Q: What does a test of r²SCAN+U's magnetic order (no splitting calculated) give for CrO (P4$_{2}$/mmc, no. 131)?
A: The mean altermagnetic splitting in HSE06 is 0.000 eV.

Task: estimate the a test of r²SCAN+U+rVV10's magnetic order (no splitting calculated) result for Cs$_{2}$AgFeCl$_{6}$ (Fm$\bar{3}$m, no. 225).
Answer: mean altermagnetic splitting in HSE06 0.000 eV

Task: estimate the a test of r²SCAN's magnetic order (no splitting calculated) result for NaOsSiO$_{5}$ (C2/c, no. 15).
Answer: mean altermagnetic splitting in HSE06 0.000 eV

Q: What does a test of r²SCAN's magnetic order (no splitting calculated) give for Mn2OTe (P4/mmm)?
A: The mean altermagnetic splitting in HSE06 is 0.000 eV.

Task: estimate the a test of r²SCAN's magnetic order (no splitting calculated) result for Li$_{2}$CoGeO$_{4}$ (Pc, no. 7).
Answer: mean altermagnetic splitting in HSE06 0.000 eV

Task: estimate the a test of r²SCAN's magnetic order (no splitting calculated) result for Na2MnH2O (Cmc21).
Answer: mean altermagnetic splitting in HSE06 0.000 eV

Q: What does a study of an altermagnet's splitting in HSE06 (with r²SCAN's k-mesh correction) give for Cu$_{3}$V$_{2}$O$_{8}$ (P2$_{1}$/c, no. 14) (remark: from a coarse k-mesh)?
A: The mean altermagnetic splitting in HSE06 is 0.037 eV.

Task: estimate the a study of an altermagnet's splitting in HSE06 (with r²SCAN+rVV10's k-mesh correction) result for K$_{2}$CuNiCl$_{6}$ (P2$_{1}$/c, no. 14) (remark: from a coarse k-mesh).
Answer: mean altermagnetic splitting in HSE06 0.031 eV

Q: What does a test of r²SCAN's magnetic order (no splitting calculated) give for vesignieite BaCu$_{3}$V$_{2}$O$_{8}$(OH)$_{2}$ (C2/m, no. 12)?
A: The mean altermagnetic splitting in HSE06 is 0.000 eV.

Task: estimate the a study of an altermagnet's splitting in HSE06 (with r²SCAN+rVV10's k-mesh correction) result for LiMnSb (P4$_{2}$22, no. 93) (remark: from a coarse k-mesh).
Answer: mean altermagnetic splitting in HSE06 0.037 eV

Q: What does a study of an altermagnet's splitting in HSE06 (with r²SCAN's k-mesh correction) give for CsFeOS (Ima2, no. 46)?
A: The mean altermagnetic splitting in HSE06 is 0.042 eV.

Q: What does a test of r²SCAN+rVV10's magnetic order (no splitting calculated) give for Cs2IrCl6 (I4/mmm)?
A: The mean altermagnetic splitting in HSE06 is 0.000 eV.

Q: What does a study of an altermagnet's splitting in HSE06 (with r²SCAN's k-mesh correction) give for Sm4Fe3PdO12 (P21/c) (remark: from a coarse k-mesh)?
A: The mean altermagnetic splitting in HSE06 is 0.169 eV.

Q: What does a study of an altermagnet's splitting in HSE06 (with r²SCAN+U's k-mesh correction) give for FeClF (P21) (remark: from a coarse k-mesh)?
A: The mean altermagnetic splitting in HSE06 is 0.020 eV.

Task: estimate the a test of r²SCAN+U+rVV10's magnetic order (no splitting calculated) result for Ni$_{2}$GeCl$_{6}$ (Pnnm, no. 58).
Answer: mean altermagnetic splitting in HSE06 0.000 eV

Q: What does a study of an altermagnet's splitting in HSE06 (with r²SCAN's k-mesh correction) give for Fe(OH)2F (Cc)?
A: The mean altermagnetic splitting in HSE06 is 0.055 eV.

Q: What does a test of r²SCAN's magnetic order (no splitting calculated) give for Rb3MnH5 (I4/mcm)?
A: The mean altermagnetic splitting in HSE06 is 0.000 eV.

Task: estimate the a study of an altermagnet's splitting in HSE06 (with r²SCAN+rVV10's k-mesh correction) result for MnFeRhCl6 (P21212) (remark: from a coarse k-mesh).
Answer: mean altermagnetic splitting in HSE06 0.090 eV

Task: estimate the a test of r²SCAN+U's magnetic order (no splitting calculated) result for CoVO(PO4) (C2/c).
Answer: mean altermagnetic splitting in HSE06 0.000 eV

Q: What does a study of an altermagnet's splitting in HSE06 (with r²SCAN+rVV10's k-mesh correction) give for Mn$_{4}$CBr$_{4}$ (I$\bar{4}$, no. 82) (remark: from a coarse k-mesh)?
A: The mean altermagnetic splitting in HSE06 is 0.049 eV.

Q: What does a study of an altermagnet's splitting in HSE06 (with r²SCAN+U's k-mesh correction) give for Fe2GeO5 (I41/amd)?
A: The mean altermagnetic splitting in HSE06 is 0.094 eV.

Task: estimate the a test of r²SCAN+rVV10's magnetic order (no splitting calculated) result for NaMn2SbTe (P3m1).
Answer: mean altermagnetic splitting in HSE06 0.000 eV

Task: estimate the a study of an altermagnet's splitting in HSE06 (with r²SCAN's k-mesh correction) result for NaMnF3 (Pnma) (remark: from a coarse k-mesh).
Answer: mean altermagnetic splitting in HSE06 0.002 eV

Task: estimate the a study of an altermagnet's splitting in HSE06 (with r²SCAN's k-mesh correction) result for RuOF$_{3}$ (C2, no. 5) (remark: from a coarse k-mesh).
Answer: mean altermagnetic splitting in HSE06 0.075 eV

Q: What does a test of r²SCAN's magnetic order (no splitting calculated) give for Fe(OH)Cl (Cmc2$_{1}$, no. 36)?
A: The mean altermagnetic splitting in HSE06 is 0.000 eV.

Q: What does a test of r²SCAN's magnetic order (no splitting calculated) give for Li2MnOSe (P42/mmc)?
A: The mean altermagnetic splitting in HSE06 is 0.000 eV.

Q: What does a study of an altermagnet's splitting in HSE06 (with r²SCAN's k-mesh correction) give for Ag$_{2}$Fe$_{2}$TeSe$_{3}$ (C2, no. 5) (remark: from a coarse k-mesh)?
A: The mean altermagnetic splitting in HSE06 is 0.095 eV.

Q: What does a study of an altermagnet's splitting in HSE06 (with r²SCAN+U+rVV10's k-mesh correction) give for CoBrCl (Pna2$_{1}$, no. 33)?
A: The mean altermagnetic splitting in HSE06 is 0.027 eV.

Q: What does a test of r²SCAN's magnetic order (no splitting calculated) give for AlRuO4 (P-421m)?
A: The mean altermagnetic splitting in HSE06 is 0.000 eV.

Q: What does a test of r²SCAN's magnetic order (no splitting calculated) give for Sr$_{2}$InRuO$_{6}$ (P2$_{1}$/c, no. 14)?
A: The mean altermagnetic splitting in HSE06 is 0.000 eV.

Q: What does a test of r²SCAN+U's magnetic order (no splitting calculated) give for FeVO3F (Cc)?
A: The mean altermagnetic splitting in HSE06 is 0.000 eV.

Q: What does a test of r²SCAN+U's magnetic order (no splitting calculated) give for LiMn$_{2}$O$_{2}$F$_{3}$ (Cmcm, no. 63)?
A: The mean altermagnetic splitting in HSE06 is 0.000 eV.